r2SCAN+rVV10 gives GeSb2Se5 (R-3m) a volume of 25.1 Å³ per atom.
r2SCAN+rVV10 predicts that ZrSi2S6 (P21/c, monoclinic) has a density of 2.69 g/cm³, an energy above competing phases of 16 meV/atom and a cohesive energy of 4.87 eV/atom.